DFT results

orthorhombic Rb3Na2Hg9 in Immm, orthorhombic / DFT-r2SCAN / computed Eg 0.00 eV
hexagonal Ca3Mg6SnGeSi3 in P63, hexagonal / DFT-r2SCAN / shear modulus μ 40 GPa / modulus of elasticity in tension 97 GPa